| compound | system | theory | remark | electronic contribution to the reaction energy [eV] | reaction free energy at 200 °C with each gas at 1 bar [eV] | reaction free energy at 300 °C with each gas at 1 bar [eV] | reaction free energy at 400 °C with each gas at 1 bar [eV] |
|---|---|---|---|---|---|---|---|
| the reaction TaI5(g) + 3 Al(CH3)3(g) → Al3Ta(s) + 2 C2H6(g) + 5 CH3I(g) | - | RPBE//rev-vdW-DF2 | this method missed its lab check, putting depositions too far uphill | 0.92 | 0.15 | -0.03 | -0.21 |
| reaction 2 MoOCl4(g) + 4 NH3(g) → Mo2N(s) + 3/2 N2(g) + 8 HCl(g) + 2 H2O(g) | - | r²SCAN+rVV10//rev-vdW-DF2 | this method missed its lab check, putting depositions too far uphill | 4.24 | -0.09 | -0.81 | -1.54 |
| reaction Zr(N(CH3)2)3Cp(g) + 2 [Al(N(CH3)2)3]2(g) → ZrAl3(s) + AlCp(g) + 15 CH3NCH2(g) + 15/2 H2(g) | - | r²SCAN+rVV10//rev-vdW-DF2 | this method missed its lab check, putting depositions too far uphill | 28.87 | 10.99 | 7.85 | 4.70 |
| reaction Ti(CH3CH(CH3)O)4(g) + Al(C2H5)3(g) → TiAl(s) + 15/4 CH3CH(CH3)OH(g) + 1/4 CH3CHCH2(g) + 23/8 C2H4(g) + 1/4 CO(g) | - | rev-vdW-DF2 | this method missed its lab check, putting depositions too far uphill | 6.69 | 2.93 | 2.20 | 1.49 |
| the reaction Ti(N(CH3)2)4(g) + 6 SiH2I2(g) → TiSi2(s) + 4 SiHI3(g) + 4 CH3NCH2(g) + 6 H2(g) | - | r²SCAN+rVV10//rev-vdW-DF2 | this method missed its lab check, putting depositions too far uphill | 5.26 | 0.41 | -0.43 | -1.30 |
| reaction Cu(P(CH3)3)(acac)(g) + 7 AlH(CH3)2(g) → CuAl2(s) + Al(acac)(CH3)2(g) + 4 Al(CH3)3(g) + P(CH3)3(g) + 7/2 H2(g) | acac: acetylacetonate | RPBE//rev-vdW-DF2 | this method missed its lab check, putting depositions too far uphill | -5.36 | -5.28 | -5.29 | -5.30 |
| reaction Pt(MeCp)(CH3)3(g) + 9 (CH3)2NNH2(g) → Pt(s) + 9 CH3NCH2(g) + 9 HCN(g) + 17 H2(g) | - | RPBE//rev-vdW-DF2 | this method missed its lab check, putting depositions too far uphill | 12.72 | -8.86 | -12.38 | -15.95 |
| the reaction MoCl5(g) + 11/3 SiH3CH3(g) → MoSi2(s) + 5/3 SiCl3CH3(g) + 9/2 H2(g) + 2 CH4(g) | - | RPBE//rev-vdW-DF2 | this method missed its lab check, putting depositions too far uphill | -5.36 | -6.83 | -7.12 | -7.42 |
| reaction 3 MoH2Cp2(g) + 2 Si2Cl6(g) + 12 H2(g) → Mo3Si(s) + 3 SiCl4(g) + 15 C2H4(g) | - | optB88-vdW//rev-vdW-DF2 | this method missed its lab check, putting depositions too far uphill | -1.75 | -2.88 | -3.50 | -4.06 |
| the reaction 22 HfSi(s) + Hf(N(CH3)2)4(g) → 11 HfSi2(s) + 8 HfC(s) + 4 HfN(s) + 12 H2(g) | - | r²SCAN+rVV10//rev-vdW-DF2 | this method missed its lab check, putting depositions too far uphill | -7.65 | -16.30 | -17.49 | -18.73 |
| reaction Cu(acac)2(g) + 2 Al(CH3)3(g) → Cu(s) + 2 Al(acac)(CH3)2(g) + 2 CH3(g) | acac: acetylacetonate | r²SCAN+rVV10//rev-vdW-DF2 | this method missed its lab check, putting depositions too far uphill | -2.00 | -2.58 | -2.68 | -2.78 |
| reaction 5 Sc(N(CH3)2)3(g) + 9/2 SiCl4(g) → Sc5Si3(s) + 11 CH3NCH2(g) + 3/2 SiCl2(g) + 4 HCN(g) + 4 CH4(g) + 15 HCl(g) | - | rev-vdW-DF2 | this method missed its lab check, putting depositions too far uphill | 30.03 | 9.22 | 5.45 | 1.68 |